CuBiS (P1, #1) | r²SCAN+D3(BJ)-ATM | near-Fermi-level density of states (DOS, window half-width ≈ 0.2 eV) 0.109 states/eV per atom
Au4In (Imma, #74), on the lattice of Pt4In | TASK (remark: doubtful) | near-Fermi-level density of states (DOS, window half-width ≈ 0.2 eV) 0.268 states/eV per atom
KSc2Cl6 (P-31m, #162) | DFT-LDA | near-Fermi-level density of states (DOS, window half-width ≈ 0.2 eV) 1.013 states/eV per atom
TaPt5 (P-62m, #189) | r2SCAN meta-GGA | near-Fermi-level density of states (DOS, window half-width ≈ 0.2 eV) 0.655 states/eV per atom
CeYAu4In2 (P4/mmm) | r2SCAN meta-GGA (remark: doubtful) | near-Fermi-level density of states (DOS, window half-width ≈ 0.2 eV) 0.543 states/eV per atom | largest local spin magnetic moment μ_spin 0.875 Bohr magnetons
CoNiAl2 (P2_1/m, #11) | DFT-LDA | near-Fermi-level density of states (DOS, window half-width ≈ 0.2 eV) 0.660 states/eV per atom
Nb2VN3 (R32, #155) | optB88-vdW | near-Fermi-level density of states (DOS, window half-width ≈ 0.2 eV) 0.149 states/eV per atom
CaLaPd2As2 (P-3m1, #164), on the lattice of BaLaPd2As2 | GGA-PBEsol | near-Fermi-level density of states (DOS, window half-width ≈ 0.2 eV) 0.249 states/eV per atom
Ni3Cu3Ga2 (Pmmm, #47) | GGA-PBEsol (remark: doubtful) | near-Fermi-level density of states (DOS, window half-width ≈ 0.2 eV) 0.355 states/eV per atom
TaCr8 (I4/mmm, #139), +2.25% shear strain between [100] and [001] | r2SCAN meta-GGA | near-Fermi-level density of states (DOS, window half-width ≈ 0.2 eV) 0.557 states/eV per atom | strain energy per atom 1.673 meV atom⁻¹ | shearing stress (τ) 1.965 GPa
CuO2 (Cmcm, #63) | r²SCAN+rVV10 | near-Fermi-level density of states (DOS, window half-width ≈ 0.2 eV) 0.960 states/eV per atom
Rh (Fm-3m, #225), -2% biaxial strain in the (110) plane | DFT-LDA | near-Fermi-level density of states (DOS, window half-width ≈ 0.2 eV) 1.273 states/eV per atom | mean Fermi speed 6.198 10⁵ m/s
Rh7Al (Fm-3m, #225) | TPSS | near-Fermi-level density of states (DOS, window half-width ≈ 0.2 eV) 0.978 states/eV per atom
Cu2SiSe4 (I-42m) | DFT-LDA | near-Fermi-level density of states (DOS, window half-width ≈ 0.2 eV) 0.791 states/eV per atom
Pt4Au3 (R3), on the lattice of Pt4Cu3 | DFT-LDA | near-Fermi-level density of states (DOS, window half-width ≈ 0.2 eV) 0.795 states/eV per atom
TiTaNiGa5 (P4/mmm, #123) | r2SCAN meta-GGA | near-Fermi-level density of states (DOS, window half-width ≈ 0.2 eV) 0.516 states/eV per atom | spin polarisation near the Fermi level 3.84 % | G_VRH 75.80 GPa | Young's modulus (Voigt–Reuss–Hill average) 191.5 GPa | C11 217.6 GPa | C12 125.9 GPa